We ran PBE0-D3(BJ)//ωB97X-D3(BJ) on the gas-phase ion-pair formation e⁻ + MoO(OEt) → Mo(OEt)⁺ + O⁻ + e⁻ (remark: not checked against measurements) and found that its thermochemical threshold energy at 0 K is 12.19 eV. We ran RPBE//r2SCAN+rVV10 on the reaction Hf(NEtMe)4 → Hf(NEtMe)3* + NEtMe* (dissociative adsorption) on bare α-quartz SiO2(0001), closed by siloxane bridges (1.44 nm² cell) (remark: not checked against measurements) and found that its adsorption energy before reaction (negative if bound) is 0.55 eV and its reaction energy (from the separated reactants to the product, at the best site found) is 4.24 eV. When the removal of one surface atom as SiF3(g) on initially bare Si0.5Ge0.5(100), with buckled dimers (p(2×2)), after adsorbing 4.9 F per nm² (1.23 nm² cell) is calculated with r2SCAN+rVV10 (remark: not checked against measurements; a rebuilt layer, which a real surface needn't reach; an upper bound; one random arrangement of the alloy), the removal energy (at the easiest site found, with any ligands taken from the surface) is 2.82 eV. When *CH2CHCCH → *CHCHCCH + *H over Ru(10-11) is calculated with harmonic transition-state theory on optB88-vdW//rev-vdW-DF2 (remark: the same calculation in rev-vdW-DF2 missed its lab check on barriers), the log10 of the forward rate constant in s⁻¹ (200 °C) is 10.4, the log10 of the forward rate constant in s⁻¹ (300 °C) is 10.9, the log10 of the forward rate constant in s⁻¹ (400 °C) is 11.2, the log10 of the backward rate constant in s⁻¹ (300 °C, per site at unit coverages) is 7.2 and the log10 of the reaction probability per collision from the gas (300 °C) is 0.0. When BuOH adsorbed on bare θ-TaN(0001), ending in Ta (coverage 1.12 per nm², intact) is calculated with r2SCAN+rVV10 (remark: the surface is metastable, as it has a lower form; at best metastable, as a reacted form is lower in r2SCAN+rVV10), the net Bader charge on the adsorbate is -0.08 e and the work function change on adsorption is -1.38 eV. When SiF2 on clean NiSi(010) (Pnma setting, b the shortest axis) (coverage 0.89 per nm², intact) is calculated with rev-vdW-DF2 (remark: not checked against measurements; the thin slab distorts; the surface is metastable, as it has a lower form; at best metastable, as a reacted form is lower in r2SCAN+rVV10), the adsorption energy (negative if bound) is -2.21 eV. When Y substituting for Ta in amorphous TaN (mean over sites) is calculated with RPBE on r2SCAN geometries (remark: not checked against measurements; a learned potential made the glass; other atoms move most in some hops; some hops don't start from their lowest state; sites were chosen for an easy hop of the host's atom), the barrier to hop into a neighbouring Ta vacancy is 0.25 eV and the activation energy of the vacancy hop relative to Ta's own (barrier difference less binding) is -2.22 eV. When interstitial O in 2H-MoSe2 in P63/mmc is calculated with r2SCAN+rVV10 with HSE06 band edges (remark: a lower state may be missing; a charge may not be stable), the transition level above valence band (0/-1) is 1.32 eV and the transition level below conduction band (0/-1) is 0.07 eV.